DFT results

r2SCAN predicts that W3OsC2 in P-6m2 has a density ρ of 17.70 g/cm3, a decomposition energy ΔE_d (compound minus competing phases) of 60 meV atom⁻¹, a cohesive energy E_c of 7.94 eV atom⁻¹ and a total density of states (TDOS) at E_F of 0.31 per eV per atom.

RPBE predicts that the (10-11) surface of Co2Sn3Te3 in R-3 has a DFT-RPBE adsorption energy E_ads of H of -0.05 eV.